Calculated properties

O_i near the a-ZrO2/a-Al2O3 interface, 5.3 Å from interface 1 in a-ZrO2, bonded to 3 Zr for q = +2 and to 3 Zr for q = -2; hybrid DFT (HSE06) (remark: one site in one model; a metastable level; its depth differs with its charge; this method missed its lab check); thermodynamic transition level ε(0/-1) relative to the valence band maximum of amorphous ZrO2 2.66 eV; E_c − E(0/-1), amorphous ZrO2 2.41 eV; thermodynamic transition level ε(0/-1) relative to the valence band maximum of amorphous Al2O3 2.68 eV; E_c − E(0/-1), amorphous Al2O3 2.76 eV